Calculated properties

Q: What does r2SCAN meta-GGA give for the (11-20) surface of Sc4PtNi3 [R-3m] (4.5 Å film)?
A: The work function is 3.31 eV.

Q: What does r²SCAN+SOC give for a (100)-oriented surface of LaPdZnGe$_{2}$ [I$\bar{4}$m2, No. 119] (t$_{film}$ = 6.3 Å)?
A: The calculated band gap is 0.00 eV.

Task: estimate the PET-MAD-S 1.6 (machine-learned potential) result for Rh$_{Ru}^{×}$ in RuRh$_{2}$Pt [I$\bar{4}$m2, No. 119] (supercell size: 32 atoms, reference: pure elements).
Answer: defect formation energy -0.30 eV

Task: estimate the HSE06 hybrid DFT result for In$_{3}$AlAs$_{3}$Sb [Pmm2, No. 25].
Answer: calculated widest gap near the Fermi level 0.694 eV and calculated gap between filled and empty levels 0.694 eV